Simulation summary

- C at the Σ5 (210)[001] symmetric tilt grain boundary in fcc Rh, interstitial, 3.1 solute atoms per nm²: DFT-r2SCAN shortest C-Rh distance 2.00 Å, Bader charge of the C solute -0.58 e, expansion normal to the boundary, relative to the clean one 0.15 Å